Computed values

single Sr atom on free-standing monolayer 1H-MoS$_{2}$ with one S of the top layer substituted by O, where it lands from below
functional: r2SCAN+rVV10
electrons lost by Sr according to Bader charge analysis: 1.58 e
minimum Sr–S distance: 2.77 Å
minimum Sr–Mo distance: 3.55 Å